Computed values

Al in place of one Si atom 4.5 Å below the Si-terminated hexagonal MoSi2(10-11) surface by RPBE on rescaled rev-vdW-DF2 geometries (remark: the same calculation in rev-vdW-DF2 missed its lab check on pure metals) -> substitution energy (Al taken from solid Al, Si returned to solid Si) 0.09 eV
antipolar orthorhombic (Pbca) ZrO2 with Ge on 6.25% of cation sites and uncompensated O vacancies on 3.12% of O sites, fully relaxed, single Zr30Ge2O62 SQS by r²SCAN (remark: not checked against measurements) -> calculated band gap (counting any defect levels) 2.92 eV
amorphous Al2O3/amorphous InGaZn4O7 heterostructure, O atom (bonded to 2 Al at 1.81 to 1.92 Å and 2 Zn at 1.99 to 2.08 Å; 3.0 Å from the defect's centre; 0.2 Å into the amorphous Al2O3 from the interface) at C on O's site with added H (charge -1; 1.6 Å into the amorphous InGaZn4O7 from the interface) in a stack by PBEsol ΔSCF on HSE06 geometries (remark: atoms' shifts narrowly missed their lab check; one small model of the interface; a lower structure may be missing) -> core-level O 1s binding-energy shift (relative to the same atom without the defect) -0.23 eV, initial-state part of the O 1s shift (relative to the same atom without the defect) -0.19 eV, final-state (screening) part of the O 1s shift (relative to the same atom without the defect) -0.04 eV
OH adlayer on Al-terminated Al3Ta(110), A = 1.4 nm² by RPBE//rev-vdW-DF2 (remark: not checked against measurements; the surface itself rearranges; lies above a mixture of thinner and denser layers in rev-vdW-DF2) -> mean formation energy per adsorbate (6.5 per nm², against H2O(g) and H2(g)) -1.03 eV, mean formation energy per adsorbate (8.6 per nm², against H2O(g) and H2(g)) -1.01 eV, mean formation energy per adsorbate (10.8 per nm², against H2O(g) and H2(g)) -1.01 eV, mean formation energy per adsorbate (15.1 per nm², against H2O(g) and H2(g)) -0.80 eV
clean Cu(111) surface, (cyclopentadienyl)tris(dimethylamido)hafnium adsorbed on a full inhibitor layer of trichloro(propyl)silane (bound by Si(nPr)Cl3 → SiC3H7Cl2* + Cl*; 2.0 per nm²), supercell area of 1.48 nm² by transition-state theory on rev-vdW-DF2//r2SCAN+rVV10 (remark: not checked against measurements; with estimated vibrations) -> Arrhenius activation energy of molecular desorption (250 °C) 0.63 eV, log10 of the rate constant of molecular desorption in s⁻¹ (150 °C) 11.5, log10 of the rate constant of molecular desorption in s⁻¹ (250 °C) 13.0
interstitial O2 in low-density a-InGaZnO4 (5.53 g/cm³), void-adjacent site where it sits as triplet O2 in charge state 0, neither O bonded to a metal by DD-PBE0 (remark: a learned potential made the glass; not checked against measurements, and a related check on crystals missed; one site in one model; includes a lasting rearrangement of the glass) -> transition level below conduction band (0/-1) 0.94 eV, transition level below conduction band (-1/-2) 1.07 eV
Rh (Fm-3m), free-standing 2.2 nm thick (111) film, 10 atomic layers, 300 K, current along [10-1] by RPBE on rescaled r2SCAN geometries (remark: not checked against measurements; functionals differ widely on its moments) -> ballistic conductance per width (Fermi level shifted by -0.2 eV) 54.1 G₀/nm, ballistic conductance per width (Fermi level shifted by -0.1 eV) 53.8 G₀/nm, ballistic conductance per width (Fermi level shifted by +0.1 eV) 50.1 G₀/nm, ballistic conductance per width (Fermi level shifted by +0.2 eV) 51.6 G₀/nm
HF on p(2×1)-O/Mo(110), 0.5 ML O in threefold hollows, coverage 0.89 per nm², reacted: split into F (on Mo) and H (on Mo), 1 F-H bond opened by rev-vdW-DF2 (remark: not checked against measurements; other products may be lower) -> reactive adsorption energy from the gas (negative if exothermic) -1.35 eV